Calculated properties

Ge (Fd-3m), recoiling Ge atom, bonded to 4 Ge, 144-atom cell at 0 K, kicked along [-1 -0.52 -0.09], 43° from pointing at a bonded neighbour, on a line that passes 1.2 Å from the Ge atom 3.8 Å ahead, one trajectory after a recoil of 17.2 eV by r2SCAN molecular dynamics → number of Ge lattice sites left unoccupied 1, number of surviving interstitials, off-site atoms and antisites 1, like-atom replacement count 2, final distance of the primary recoil atom from its original lattice site 4.5 Å